Calculated properties

| Compound | Symmetry | Theory | Result |
|---|---|---|---|
| rhombohedral Nb6ScSn5 | R-3m | r2SCAN | free-carrier plasma energy without interband screening 1.88 eV; smallest principal value of unscreened ħω_p 1.11 eV; energy of the lowest plasmon mode 17.50 eV; solar absorptance α_s (opaque) 45 %; visible light transmittance of a 10 nm film 24 %; hyperbolic bandwidth 0.00 eV |
| orthorhombic Au3IrNb12 | Pmmm | r2SCAN | free-carrier plasma energy without interband screening 2.69 eV; smallest principal value of unscreened ħω_p 2.60 eV; energy of the lowest plasmon mode 15.24 eV; plasmonic FOM (−Re ε/Im ε) at 633 nm 0.22; solar absorptance α_s (opaque) 32 %; visible light transmittance of a 10 nm film 12 % |
| hexagonal NbSe4Ta | P-6m2 | r2SCAN+rVV10 | free-carrier plasma energy without interband screening 1.76 eV; smallest principal value of unscreened ħω_p 1.19 eV; energy of the lowest plasmon mode 0.56 eV; extent of the optically clear region above the plasmon energy 0.55 eV; solar absorptance α_s (opaque) 69 %; visible light transmittance of a 10 nm film 51 % |
| YCoGa4 | Cmcm | r2SCAN | free-carrier plasma energy without interband screening 4.49 eV; smallest principal value of unscreened ħω_p 2.99 eV; energy of the lowest plasmon mode 14.61 eV; solar absorptance α_s (opaque) 38 %; visible light transmittance of a 10 nm film 17 %; hyperbolic bandwidth 0.00 eV |
| Pd3Bi2Se2 | I213 | r2SCAN | free-carrier plasma energy without interband screening 3.50 eV; energy of the lowest plasmon mode 12.60 eV; solar absorptance α_s (opaque) 43 %; visible light transmittance of a 10 nm film 26 %; average interband ε₂ between 800 and 2500 nm 36 |
| PdV2Se6 | C2/m | r2SCAN+rVV10 | free-carrier plasma energy without interband screening 1.88 eV; smallest principal value of unscreened ħω_p 0.57 eV; energy of the lowest plasmon mode 7.06 eV; solar absorptance α_s (opaque) 56 %; visible light transmittance of a 10 nm film 30 %; hyperbolic bandwidth 0.00 eV |
| monoclinic Al2Ga5 | C2/c | r2SCAN | free-carrier plasma energy without interband screening 8.89 eV; smallest principal value of unscreened ħω_p 7.90 eV; energy of the lowest plasmon mode 14.09 eV; plasmonic FOM (−Re ε/Im ε) at 633 nm 1.1; solar absorptance α_s (opaque) 14 %; visible light transmittance of a 10 nm film 8 % |
| orthorhombic HfNbZr6 | Amm2 | r2SCAN | free-carrier plasma energy without interband screening 3.02 eV; smallest principal value of unscreened ħω_p 2.46 eV; energy of the lowest plasmon mode 16.98 eV; plasmonic FOM (−Re ε/Im ε) at 633 nm 0.27; solar absorptance α_s (opaque) 36 %; visible light transmittance of a 10 nm film 20 % |
| CaCo2Ga5 | Immm | r2SCAN | free-carrier plasma energy without interband screening 4.18 eV; smallest principal value of unscreened ħω_p 3.74 eV; energy of the lowest plasmon mode 14.06 eV; plasmonic FOM (−Re ε/Im ε) at 633 nm 0.09; solar absorptance α_s (opaque) 42 %; visible light transmittance of a 10 nm film 31 % |
| orthorhombic AgCu3Sc4 | Pmmm | r2SCAN | free-carrier plasma energy without interband screening 5.20 eV; smallest principal value of unscreened ħω_p 5.12 eV; energy of the lowest plasmon mode 12.45 eV; plasmonic FOM (−Re ε/Im ε) at 633 nm 0.38; solar absorptance α_s (opaque) 40 %; visible light transmittance of a 10 nm film 54 % |
| orthorhombic Al3HfIr2NiZr2 | Amm2 | r2SCAN | free-carrier plasma energy without interband screening 3.67 eV; smallest principal value of unscreened ħω_p 1.80 eV; energy of the lowest plasmon mode 16.94 eV; solar absorptance α_s (opaque) 43 %; visible light transmittance of a 10 nm film 18 %; hyperbolic bandwidth 0.00 eV |
| L10 PdPt | P4/mmm | r2SCAN | free-carrier plasma energy without interband screening 7.66 eV; smallest principal value of unscreened ħω_p 7.39 eV; plasmonic FOM (−Re ε/Im ε) at 633 nm 1.1; solar absorptance α_s (opaque) 21 %; visible light transmittance of a 10 nm film 19 %; hyperbolic bandwidth 0.00 eV |
| orthorhombic Ga2In2Mg5 | Cmce | r2SCAN | free-carrier plasma energy without interband screening 5.15 eV; smallest principal value of unscreened ħω_p 4.02 eV; energy of the lowest plasmon mode 11.97 eV; plasmonic FOM (−Re ε/Im ε) at 633 nm 1.1; solar absorptance α_s (opaque) 20 %; visible light transmittance of a 10 nm film 17 % |
| orthorhombic BaCa | Pmma | r2SCAN | free-carrier plasma energy without interband screening 1.63 eV; smallest principal value of unscreened ħω_p 1.14 eV; energy of the lowest plasmon mode 4.23 eV; extent of the optically clear region above the plasmon energy 0.00 eV; plasmonic FOM (−Re ε/Im ε) at 633 nm 0.30; solar absorptance α_s (opaque) 47 % |
| tetragonal CuMgS4Zn2 | I-42m | r2SCAN | free-carrier plasma energy without interband screening 2.03 eV; smallest principal value of unscreened ħω_p 1.92 eV; energy of the lowest plasmon mode 1.11 eV; extent of the optically clear region above the plasmon energy 0.00 eV; solar absorptance α_s (opaque) 80 %; visible light transmittance of a 10 nm film 90 % |
| tetragonal AlMn5V4 | P4/mmm | r2SCAN | free-carrier plasma energy without interband screening 4.10 eV; smallest principal value of unscreened ħω_p 3.90 eV; energy of the lowest plasmon mode 15.97 eV; solar absorptance α_s (opaque) 47 %; visible light transmittance of a 10 nm film 26 %; hyperbolic bandwidth 0.00 eV |
| trigonal LiRh3Si2 | P-3m1 | r2SCAN | free-carrier plasma energy without interband screening 4.81 eV; energy of the lowest plasmon mode 21.40 eV; solar absorptance α_s (opaque) 49 %; visible light transmittance of a 10 nm film 30 %; hyperbolic bandwidth 0.00 eV; average interband ε₂ between 800 and 2500 nm 20 |
| tetragonal Ga3GePd4Sr2 | P-4m2 | r2SCAN | free-carrier plasma energy without interband screening 4.65 eV; smallest principal value of unscreened ħω_p 3.17 eV; energy of the lowest plasmon mode 11.83 eV; plasmonic FOM (−Re ε/Im ε) at 633 nm 1.3; solar absorptance α_s (opaque) 28 %; visible light transmittance of a 10 nm film 41 % |
| tetragonal Ba2O4Sc | I4/mmm | r2SCAN | free-carrier plasma energy without interband screening 1.43 eV; smallest principal value of unscreened ħω_p 1.22 eV; energy of the lowest plasmon mode 2.12 eV; extent of the optically clear region above the plasmon energy 3.36 eV; solar absorptance α_s (opaque) 79 %; visible light transmittance of a 10 nm film 97 % |
| Co5Ni | Cmmm | r2SCAN | free-carrier plasma energy without interband screening 7.29 eV; smallest principal value of unscreened ħω_p 7.14 eV; energy of the lowest plasmon mode 12.00 eV; plasmonic FOM (−Re ε/Im ε) at 633 nm 0.56; solar absorptance α_s (opaque) 28 %; visible light transmittance of a 10 nm film 23 % |
| orthorhombic HfYZn4 | Pmmm | r2SCAN | free-carrier plasma energy without interband screening 4.54 eV; smallest principal value of unscreened ħω_p 3.91 eV; energy of the lowest plasmon mode 14.45 eV; plasmonic FOM (−Re ε/Im ε) at 633 nm 0.36; solar absorptance α_s (opaque) 44 %; visible light transmittance of a 10 nm film 39 % |
| Ba6In2OF | Fm-3m | r2SCAN+rVV10 | free-carrier plasma energy without interband screening 2.29 eV; energy of the lowest plasmon mode 6.65 eV; plasmonic FOM (−Re ε/Im ε) at 633 nm 0.07; solar absorptance α_s (opaque) 54 %; visible light transmittance of a 10 nm film 42 %; average interband ε₂ between 800 and 2500 nm 17 |
| YPd2Zn4 | P42/mnm | r2SCAN | free-carrier plasma energy without interband screening 5.25 eV; smallest principal value of unscreened ħω_p 4.69 eV; energy of the lowest plasmon mode 12.05 eV; plasmonic FOM (−Re ε/Im ε) at 633 nm 0.54; solar absorptance α_s (opaque) 34 %; visible light transmittance of a 10 nm film 30 % |
| hexagonal GaSb2Ti6 | P-62m | r2SCAN | free-carrier plasma energy without interband screening 1.77 eV; smallest principal value of unscreened ħω_p 1.31 eV; energy of the lowest plasmon mode 17.44 eV; solar absorptance α_s (opaque) 45 %; visible light transmittance of a 10 nm film 29 %; hyperbolic bandwidth 0.00 eV |